Simulation summary

- interstitial H in amorphous In-Ga-Zn oxide (In:Ga:Zn = 2:1:2), mean over sites: HSE06 (relaxed in HSE06) (remark: a learned potential made the glass; not checked against measurements; leaves out levels buried in the valence band, so may be too shallow; some of its traps are shallow in r2SCAN, and may ionise in a larger cell) filled Kohn-Sham defect level relative to the conduction band minimum (charge -1, as a hydroxyl beside two trapped electrons) -0.83 eV
- an O vacancy holding one H in amorphous In-Zn oxide (In:Zn = 1:3), mean over sites: HISS (remark: a learned potential made the glass; not checked against measurements; leaves out levels buried in the valence band, so may be too shallow; some of its traps are shallow in r2SCAN, and may ionise in a larger cell) occupied KS defect level relative to the CBM, charge state -1 -1.05 eV
- oxygen vacancy in amorphous In–Ga–Zn–O (In:Ga:Zn = 3:2:1), O site with 2 In + 2 Ga neighbours, averaged over 3 sites: HSE06 (remark: a learned potential made the glass; probably too shallow; leaves out levels buried in the valence band; some of its traps are shallow in r2SCAN, and may ionise in a larger cell) occupied KS defect level relative to the CBM, charge state 0 -1.12 eV
- oxygen vacancy in amorphous In–Ga–Zn–O (In:Ga:Zn = 1:3:2), site-averaged, N = 3, O-site neighbors: 1 In, 1 Ga, 1 Zn: HSE06 (remark: a learned potential made the glass; probably too shallow; leaves out levels buried in the valence band) occupied KS defect level relative to the CBM, charge state 0 -1.75 eV
- H_O in a-InGaO (In:Ga = 1:2), mean over 3 sites in a 1 In + 3 Ga environment: HSE06 (remark: a learned potential made the glass; not checked against measurements; leaves out levels buried in the valence band; some of its traps are shallow in r2SCAN, and may ionise in a larger cell) occupied KS defect level relative to the CBM, charge state -1 -1.19 eV
- oxygen vacancy in amorphous In–Ga–Zn–O (In:Ga:Zn = 5:1:6), O site with 1 In + 3 Zn neighbours, averaged over 3 sites: HSE06 (remark: a learned potential made the glass; probably too shallow; leaves out levels buried in the valence band; some of its traps are shallow in r2SCAN, and may ionise in a larger cell) occupied KS defect level relative to the CBM, charge state 0 -1.20 eV
- O vacancy in amorphous Ga–Zn–O with a cation ratio Ga:Zn of 2:1, site-averaged value: HSE06 (remark: a learned potential made the glass; probably too shallow; leaves out levels buried in the valence band, so may be too shallow) occupied KS defect level relative to the CBM, charge state 0 -2.36 eV
- V_O–H complex with a single H in low-density a-InGaZnO4 (density 5.53 g/cm³), site-averaged value: HSE06 (relaxed in HSE06) (remark: a learned potential made the glass; not checked against measurements; leaves out levels buried in the valence band, so may be too shallow; some of its traps are shallow in r2SCAN, and may ionise in a larger cell) occupied KS defect level relative to the CBM, charge state -1 -1.13 eV
- oxygen vacancy in amorphous In–Ga–Zn–O (In:Ga:Zn = 2:3:1), O site with 1 In + 2 Ga neighbours, averaged over 10 sites: HSE06 (remark: a learned potential made the glass; probably too shallow; leaves out levels buried in the valence band; some of its traps are shallow in r2SCAN, and may ionise in a larger cell) occupied KS defect level relative to the CBM, charge state 0 -1.76 eV
- oxygen vacancy in amorphous In–Ga–Zn–O (In:Ga:Zn = 4:2:3), site-averaged value: HISS (remark: a learned potential made the glass; leaves out levels buried in the valence band, so may be too shallow; some of its traps are shallow in r2SCAN, and may ionise in a larger cell) occupied KS defect level relative to the CBM, charge state 0 -1.55 eV
- interstitial H in amorphous In-Ga oxide (In:Ga = 3:1), mean over sites: r2SCAN (remark: a learned potential made the glass; not checked against measurements; leaves out levels buried in the valence band, so may be too shallow; some of its traps are shallow in r2SCAN, and may ionise in a larger cell) filled Kohn-Sham defect level relative to the conduction band minimum (charge -1, as a hydroxyl beside two trapped electrons) -0.17 eV
- H_i defect in amorphous In-Ga-Zn oxide, cation ratio In:Ga:Zn = 1:2:1, site-averaged value: DD-PBE0 (remark: a learned potential made the glass; not checked against measurements; leaves out levels buried in the valence band, so may be too shallow; some of its traps are shallow in r2SCAN, and may ionise in a larger cell) filled Kohn-Sham defect level relative to the conduction band minimum (charge -1, as a hydroxyl beside two trapped electrons) -2.07 eV